a free-standing (100) film of 5 cation layers cut from antipolar orthorhombic (Pbca) ZrO2, indexed on a 10.1 × 5.3 × 5.1 Å cell, bare by r2SCAN+rVV10 (remark: this method missed its lab check; it may have no barrier to the lower form; only metastable) -> relative change in interlayer spacing from the bulk value for cation layers 1 and 2 (layer 1 at the face with the higher vacuum level) -1.8 %, relative change in interlayer spacing from the bulk value for cation layers 2 and 3 (layer 1 at the face with the higher vacuum level) 0.2 %, relative change in interlayer spacing from the bulk value for cation layers 3 and 4 (layer 1 at the face with the higher vacuum level) 8.9 %, relative change in interlayer spacing from the bulk value for cation layers 4 and 5 (layer 1 at the face with the higher vacuum level) -2.1 %
vacuum-separated HfO₂ (101) slab containing 7 cation layers and constructed from the monoclinic structure (space group P21/c), pristine surface by r2SCAN+rVV10 (remark: this method missed its lab check) -> Δd_1,2/d_bulk (cation layers counted from the surface, average of both surfaces) -27.4 %, Δd_2,3/d_bulk (cation layers counted from the surface, average of both surfaces) 17.8 %, Δd_3,4/d_bulk (cation layers counted from the surface, average of both surfaces) -2.0 %